According to HSE06, W(Hf) (14-fold site) in trigonal Hf2NiCu3Al2 (No. 156) (1 of 8 replaced) has a ΔE_sub of 2.5 eV.
According to WC, monoclinic Hf5C4N (No. 12) has a density of electronic states g(E) within roughly 0.2 eV on either side of the Fermi level of 0.159 states/eV per atom.
According to r²SCAN, Ga(Co) (next to 12 Co) in cubic Co7Al (No. 225) (1 of 28 replaced) (remark: doubtful) has a total spin moment ms of the cell of 44.19 μ_B.
At the PBEsol level, the (1 0 0) face of monoclinic Pd5Se (No. 12) (t_film = 11.5 Å) shows a WF of 4.7 eV.